Computed values

r2SCAN predicts that Ag<sub>2</sub>Th<sub>2</sub>Zn<sub>15</sub> (R-3m) has an elastic shear modulus of 58 GPa and a Young's modulus E of 147 GPa.
r2SCAN gives RhZr7O16 (P1) an elastic shear modulus of 81 GPa and a Young's modulus E of 204 GPa.
r2SCAN+rVV10 gives CdMg<sub>2</sub>Se<sub>2</sub>Te (P3m1) an elastic shear modulus of 15 GPa and a Young's modulus E of 41 GPa.
r2SCAN predicts that Ce<sub>6</sub>O<sub>12</sub>Ta (R-3) has an elastic shear modulus of 63 GPa and a Young's modulus E of 165 GPa.
r2SCAN gives ZrNb3C4 (R-3m) an elastic shear modulus of 205 GPa and a Young's modulus E of 498 GPa.
r2SCAN+rVV10 predicts that InLiSTe (I2<sub>1</sub>2<sub>1</sub>2<sub>1</sub>) has an elastic shear modulus of 15 GPa and a Young's modulus E of 40 GPa.
LDA predicts that CaGa<sub>4</sub>Ni (Cmcm) has an elastic shear modulus of 49 GPa and a Young's modulus E of 122 GPa.
r2SCAN+rVV10 predicts that Ba2MoO5 (Pnma) has an elastic shear modulus of 48 GPa and a Young's modulus E of 124 GPa.
r2SCAN+rVV10 predicts that CrIn<sub>15</sub>P<sub>8</sub>Sb<sub>8</sub> (C2) has an elastic shear modulus of 24 GPa and a Young's modulus E of 62 GPa.
r2SCAN gives La<sub>2</sub>MoN<sub>3</sub> (Immm) an elastic shear modulus of 80 GPa and a Young's modulus E of 205 GPa.
r2SCAN gives CrCu<sub>24</sub>S<sub>32</sub>Sn<sub>3</sub>W<sub>4</sub> (I-42m) an elastic shear modulus of 25 GPa and a Young's modulus E of 69 GPa.
r2SCAN+rVV10 predicts that orthorhombic praseodymium orthogallate has an elastic shear modulus of 92 GPa and a Young's modulus E of 237 GPa.
r2SCAN predicts that rock-salt lanthanum monosulphide (Fm-3m) has an elastic shear modulus of 41 GPa and a Young's modulus E of 107 GPa.
r2SCAN+U gives O<sub>6</sub>TiV<sub>2</sub> (Cm) an elastic shear modulus of 79 GPa and a Young's modulus E of 202 GPa.
r2SCAN+rVV10 predicts that Al<sub>7</sub>Ba<sub>2</sub>Mg (C222) has an elastic shear modulus of 41 GPa and a Young's modulus E of 97 GPa.
r2SCAN+rVV10 gives AgO<sub>2</sub>Sc (P6<sub>3</sub>/mmc) an elastic shear modulus of 38 GPa and a Young's modulus E of 105 GPa.